DFT results

When KSr4 in R-3m, no. 166 is calculated with r2SCAN, the density of states within about 0.2 eV of the Fermi level is 1.214 states/eV per atom, the Drude plasma energy (mean over directions) is 2.924 eV, the Drude plasma energy (in the basal plane) is 2.933 eV, the Drude plasma energy (along c) is 2.905 eV, the resistivity times mean free path, ρλ (mean over directions) is 28.89 10⁻¹⁶ Ω m² and the resistivity times mean free path, ρλ (in the basal plane) is 27.77 10⁻¹⁶ Ω m².